{"compound": "diamond cubic Si", "space_group": "Fd-3m", "system": "Ga on Si's site next to a vacancy of Si, charge 0, spin 1/2, about Cs symmetry, nucleus: Si with 4 Si at 2.35 to 2.36 Å, 3.83 Å from the atom with the most spin, mean of 2 alike", "method": "PBEsol on HSE06 geometries", "net spin on the atom (in its Voronoi cell) [electrons]": 0.034}